amorphous oxide with a metal composition of In:Ga:Zn = 1:3:6, Zn atom (bonded to 4 O; 3.68 Å from the defect) (the higher in coupling of 2 such) at an O vacancy with one H 4.2 Å away (charge -1; as H on metal; the missing O was bonded to 1 Ga and 3 Zn; the metals nearest to the vacant site are Zn at 1.4 Å, Zn at 1.4 Å, Zn at 1.6 Å, Zn at 3.4 Å and Zn at 3.4 Å) / r2SCAN (remark: such values missed their lab check; a learned potential made the glass; metals trap two of the electrons, and in HSE06 such forms are almost never as stable as charge +1) / ⁶⁷Zn quadrupolar coupling constant C_Q 33.1 MHz / quadrupole asymmetry parameter η 0.40
Br adsorbed on clean Ir(100), coverage 3.4 nm⁻², reaction Br(g) → Br(surface), in-plane supercell area: 1.18 nm2 / r²SCAN+rVV10 (remark: this method missed its lab check) / average reaction energy from zero to this coverage -3.47 eV
anatase TiO2:F (I41/amd) with F_O on 3.12% of O sites, 1.8×10²¹ cm⁻³, periodic charge-neutral doping, pristine r2SCAN lattice constants, SOC not included / TASK on r²SCAN geometries (remark: the same calculation in HSE06 missed its lab check) / computed band-gap change ΔEg for jellium electron doping of the pure host to the same carrier concentration 0.104 eV / optical mass of the pristine host at the same free-electron density with compensating jellium 1.13 m_0 / Drude plasma frequency of the pristine host with the same electron concentration and a uniform compensating background 1.50 eV
rutile GeO2 (P42/mnm), Ga on Ge's site next to Si on Ge's site, charge 0, spin 1/2, about Cs symmetry, nucleus: Ge with 6 O at 1.87 to 1.92 Å, 4.27 Å from the atom with the most spin, mean of 2 alike / HSE06 (remark: the isotropic part lacks core polarization) / principal HFCC A(⁷³Ge), smallest in magnitude 1.63 MHz / principal HFCC A(⁷³Ge), intermediate in magnitude 1.93 MHz / principal ⁷³Ge HFCC of greatest magnitude 1.95 MHz
ordered Hf0.5Zr0.5O2 (Cmmm, No. 65), Zr-site Sr / r²SCAN with HSE06 band edges + a polaron self-interaction correction (remark: the host's gap may be too narrow; the carriers probably lie mostly on the host's atoms) / trap level Et − Ev (-2/-1) 0.82 eV / trap depth Ec − Et (-2/-1) 4.48 eV
fluorinated (-111) face of monoclinic-phase HfO2 carrying 18.3 fluorine atoms per square nanometer, surface F atom (bonded to Hf; 0.4 Å below the adsorbate-free surface's top heavy atom) beside intact adsorbed N2H4, adsorbate coverage of 0.76 per nm² / r²SCAN+rVV10 (remark: the surface is metastable, as it has a lower form; a bond of the surface opens) / r(F-Hf) 1.91 Å
individual Ta adatom on Cu(100) at +3% (tensile) in-plane biaxial strain / RPBE (remark: not checked against measurements; the adatom is metastable, as it's lower once it enters or rearranges the surface; functionals disagree on its spin) / lowest-barrier direction's hop activation energy 0.694 eV / energy barrier for the exchange mechanism with a surface atom 0.140 eV
a-SiO2 (4.1 OH/nm²), C atom (in C16H41HfN4; bonded to 2 H, N and C; C-N 1.45 Å, C-C 1.52 Å; one of 5 alike) of reacted Hf(NEt2)4 (turned into C16H41HfN4 (with H from the slab, on O)), adsorbate coverage of 0.34 per nm² / HSE06 ΔSCF on r²SCAN+rVV10 geometries (remark: not checked against measurements; one small patch, and a learned potential made the glass; the surface is metastable, as it has a lower form; other products may be lower) / core-level C 1s binding-energy shift (relative to C bonded to 2 H, N and C in gaseous Hf(NEt2)4, a mean over 8 such atoms) -0.06 eV
wurtzite aluminum nitride, Zr-H pair (Zr_{Al}–H_{i}), charge +1, spin 1/2, about Cs symmetry, nucleus: Zr with 5 N at 2.04 to 2.90 Å and 1 H at 2.09 Å, part of the defect, 2.09 Å from the atom with the most spin / PBEsol on HSE06 geometries (remark: this charge is never the stable one; the isotropic part is numerically unsure by about 3 MHz; the isotropic part lacks core polarization) / ⁹¹Zr isotropic hyperfine coupling constant 12.4 MHz
amorphous ternary oxide containing gallium and zinc in a mole ratio of 1 to 1, O atom (bonded to 1 Ga and 2 Zn at 1.79 to 1.95 Å), undefected host, quenched structure no. 7 / r²SCAN with semicore states (remark: such values missed their lab check; a learned potential made the glass; the sign means little, as η is near 1) / electric quadrupole coupling constant C_Q of the O-17 nucleus -4.27 MHz
gas-phase dissociation AuCl(PMe3) → AuCl + PMe3 / CCSD(T)//ωB97X-D3(BJ) (remark: not checked against measurements) / BDE(0 K) 3.13 eV
the reactant complex of the gas-phase protolysis Ta(CH3O)3F2 + CH3OH → Ta(CH3O)4F + HF, singlet / PBE0-D3(BJ)//ωB97X-D3(BJ) (remark: not checked against measurements) / ΔH(298 K) relative to separated reactants -67.3 kJ/mol
interstitial H near the interface of HfSiO4 on Si(001), 0.2 Å into the amorphous HfSiO4 from interface 2, the lower (001) face of Si against HfSiO4, bonded to 2 Si at charge +1, bonded to 1 Si at charge -1 / HISS (remark: one site in one model; shallow levels aren't counted) / stable charge state at the Si VBM 1 e / q at EF = E_CBM of Si -1 e
missing As atom near the interface of an Al2O3 film on In0.5Ga0.5As(110), 9.1 Å from interface 2 toward the In0.5Ga0.5As bulk, bottom (110) In0.5Ga0.5As/Al2O3 boundary, bonds to 2 Ga + 2 In / HISS (remark: one site in one model; the defect moves or rebonds away from this site; the same calculation in HSE06 missed its lab check) / effective U for charge state -2 -0.15 eV
substrate-free ZrO2 film 6 cation layers thick, cut parallel to the (-111) plane of the monoclinic P21/c crystal, 2 Zr replaced by Ga in the middle of the film, with 1 O vacancy, per 44 Å² cell, no adsorbates / one-shot HSE06 on r²SCAN+rVV10 orbitals and geometries (remark: not checked against measurements; the k-mesh can miss a band edge) / ionisation energy I measured to the upper of the slab's two vacuum levels 7.63 eV / ionization energy of the surface with the lower vacuum level 7.53 eV / electron affinity referenced to the higher of the slab's two vacuum levels 2.55 eV / E_vac − E_CBM on the side where the vacuum level is lower 2.45 eV / computed bandgap energy (counting any surface states) 5.1 eV
O interstitial near the amorphous HfO2/amorphous InGaZnO4 interface, 1.1 Å into the amorphous HfO2 from interface 2, bonded to 1 Hf + 1 O + 1 Zn at charge +2, bonded to 3 Hf at charge -2 / HSE06 (remark: one site in one model; a metastable level; its depth differs with its charge; this method missed its lab check) / defect level (+2/+1) above EV of a-InGaZnO4 1.59 eV / trap depth below the conduction band of amorphous InGaZnO4, +2/+1 transition 1.03 eV / defect level (+2/+1) above EV of a-HfO2 1.09 eV / trap depth below the conduction band of amorphous HfO2, +2/+1 transition 4.46 eV
gold (Fm-3m, No. 225), free-standing (111) slab, 1.19 nm thick,, 5 atomic layers thick, top surface covered by an ordered hydrogen overlayer at 6.8 atoms nm⁻², T = 300 K, current ∥ [10-1] / RPBE on rescaled r²SCAN geometries (remark: not checked against measurements) / width-normalized ballistic conductance 9.74 G₀/nm / ballistic conductance per unit cross-sectional area 0.622 ×10¹⁵ S/m² / conductance per unit cross section relative to bulk in the ballistic limit 0.713 / conductivity relative to bulk at the same constant relaxation time 0.557 / ballistic conductance relative to the clean film along the same crystal direction 0.687
aluminum arsenide (F-43m, No. 216), (110) equi-biaxial tensile straining with free Poisson relaxation perpendicular to the plane / r2SCAN / elastic strain energy per atom under a biaxial strain of 12% 276.6 meV per atom / elastic strain energy per atom under a biaxial strain of 14% 360.0 meV per atom / elastic strain energy per atom under a biaxial strain of 16% 448.1 meV per atom / elastic strain energy per atom under a biaxial strain of 18% 539.0 meV per atom / elastic strain energy per atom under a biaxial strain of 20% 630.7 meV per atom / elastic strain energy per atom under a biaxial strain of 22% 721.2 meV per atom
diamond cubic silicon (Fd-3m, No. 227), Pt-Se pair (Pt_{Si}–Se_{Si}), lowest-energy structure taken separately for each charge / DD-r²SCAN / minimum principal component of the elastic dipole tensor, charge state +2, Fermi level at the valence band maximum (positive for expansion) -4.2 eV / middle eigenvalue of the elastic dipole tensor, charge state +2, EF at the valence band maximum (positive for lattice expansion) -4.2 eV / maximum eigenvalue of the elastic dipole tensor Pij for q = +2 and EF = E_VBM (positive = expansive) 13.5 eV
monoclinic ZrO2 (P21/c), C on O's site, on the O site with 3 Zr neighbours at a mean 2.09 Å, net spin 1 μB at charge +1 and 0 μB at charge 0, in a metastable form at charge 0 / HISS (remark: one charge is never the lowest (negative U); the host also self-traps holes; such barriers missed their lab check, and real ones can be far lower) / classical barrier for hole capture at charge state 0 (configuration-coordinate diagram) 2.10 eV / hole capture barrier from Marcus theory (initial charge state 0) 2.06 eV
sapphire (alumina), La-H pair (La_{Al}–H_{i}), charge 0, spin 1/2, about C1 symmetry, nucleus: La with 9 O at 2.14 to 2.89 Å and 1 H at 2.82 Å, part of the defect, 2.82 Å from the atom with the most spin / PBEsol on HSE06 geometries (remark: this charge is never the stable one) / Voronoi atomic spin population ρ -0.002 electrons
5-atom In cluster on bare C54-TiSi2(001), before reaction with the surface / r²SCAN+rVV10 (remark: this method missed its lab check; the thin slab distorts; the surface is metastable, as it has a lower form) / E(heaped or upright) − E(flat-lying) 0.33 eV
luzonite-type Ga0.75Al0.25As, Al-site P, ordered alloy / r²SCAN with HSE06 band edges (remark: such peaks were too low in GaN) / emission peak energy for radiative electron capture in charge state +2 0.75 eV
the reaction Ru(dmpd)2* → Ru(CH3C(CH2)CHC(CH2)CH2)(dmpd)* + H* on Ru(10-15) precovered with 11.8 H per nm², 1.69 nm² cell, dmpd: 2,4-dimethylpentadienyl / harmonic transition-state theory on r²SCAN+rVV10//rev-vdW-DF2 (remark: the same calculation in rev-vdW-DF2 missed its lab check on clean surfaces' barriers; an adsorbed state may be short-lived; may be too fast, as any rise to the separated fragments isn't counted) / log10(kf/s⁻¹) at 200 °C 6.6 / log10(kf/s⁻¹) at 300 °C 7.7 / log10(kf/s⁻¹) at 400 °C 8.5
TaH3Cp2 adsorbed on N-terminated ε-TaN(10-11) / detailed balance with unit sticking on RPBE//rev-vdW-DF2 (remark: the same calculation in rev-vdW-DF2 missed its lab check on binding energies; an adsorbate's ring lies on the surface, and has nearly left its metal) / log10 of the thermal desorption rate constant k_des in s⁻¹ at 200 °C 3.3 / log10 of the thermal desorption rate constant k_des in s⁻¹ at 300 °C 5.9 / log10 of the thermal desorption rate constant k_des in s⁻¹ at 400 °C 7.8
amorphous oxide with a metal composition of In:Ga:Zn = 3:2:1, O atom (bonded to 2 In and 1 Ga; 2.56 Å from the defect) at an O vacancy (charge +2; the missing O was bonded to 1 In, 2 Ga and 1 Zn; nearest metals Zn at 2.4 Å, Ga at 2.5 Å, In at 2.8 Å, Ga at 2.9 Å and Ga at 3.5 Å) / r2SCAN (remark: such values missed their lab check; a learned potential made the glass) / electric quadrupole coupling constant C_Q of the O-17 nucleus 5.59 MHz / quadrupole asymmetry parameter η 0.81
initially bare NbN(100), after replacing 2.6 N per nm² by 3 F each, removal of one surface atom as NbF(g), in-plane supercell area: 0.78 nm2 / rev-vdW-DF2//r²SCAN+rVV10 (remark: not checked against measurements; an upper bound) / E_removal (easiest site found, any ligands from the surface) 7.88 eV
non-crystalline InGaZnO4, O atom (of a hydroxyl; neighbours In at 2.05 Å (which has 6 O), In at 2.12 Å (6 O); H at 0.978 Å; 0.98 Å from the defect) at interstitial H (charge +1; as a hydroxyl; nearest metals Ga at 2.3 Å, In at 2.5 Å, Zn at 2.5 Å, In at 2.8 Å and In at 3.4 Å) / r²SCAN with a full core hole (remark: such values missed their lab check; a learned potential made the glass; includes a lasting rearrangement of the glass) / O K-edge XAS onset shift vs. the same atom in the defect-free structure 1.40 eV / O K-edge absorption centroid shift relative to the same atom without the defect 0.97 eV
(2×1) Si0.5Ge0.5(100) with one chlorine atom chemisorbed on each atom of the surface dimers, etch step (*Ge)2SiCl2 + H(g) → (*Ge)SiHCl2 + *Ge• (H• breaking the Si-Ge back bond, from the Si side; once the site has reacted with 1 Cl2), initial bond lengths of one Si at the site: Si–Cl 2.03, 2.09 Å and Si–Ge 2.37, 2.43 Å, 2.43 Å bond cleaved, 1.22 nm² cell / HSE06-D3(BJ)//r²SCAN+rVV10 (remark: includes the strain of a crowded layer; its k-points omit Γ, so the gap may be too wide; one random arrangement of the alloy) / computed band gap of the thin slab before the reaction step, including surface states 1.89 eV / slab valence band maximum (VBM) including surface states, relative to vacuum, before reaction -6.58 eV / LUMO level of the slab before the etch step (E_vac = 0) -4.69 eV / computed thin-slab band gap including surface states with the products adsorbed 0.94 eV
tungsten (Pm-3n, No. 223), B–vacancy complex, most stable inequivalent W site, B coordinated by 8 W, vacancy formation included, B from B2H6 releasing H2 / r²SCAN+rVV10 on rescaled r²SCAN geometries (remark: not checked against measurements) / dissolution energy neglecting zero-point vibrations 2.58 eV / heat of solution with the ZPE correction calculated in r2SCAN 2.21 eV
gaseous GaMe(OH)2, name: dihydroxo(methyl)gallium / binary-encounter-Bethe (BEB) theory on G0W0 levels//ωB97X-D3(BJ) (remark: this method missed its lab check) / peak value of the total electron ionisation cross-section Q_ion 10.1 Å²
zircon (ZrSiO4), O-site N, charge +3, spin 1, about C1 symmetry, nucleus: N with 1 O at 1.29 Å and 2 Zr at 2.54 to 2.89 Å, part of the defect and with the most spin / HSE06 (remark: this charge is never the stable one; a lower, rearranged state exists) / ¹⁴N principal hyperfine coupling constant (smallest in magnitude) -13.9 MHz / principal component of A(¹⁴N) with the second-largest magnitude 49.3 MHz / largest-magnitude principal component of the nitrogen-14 hyperfine interaction 53.9 MHz / core polarisation term of the ¹⁴N isotropic HFCC -41.8 MHz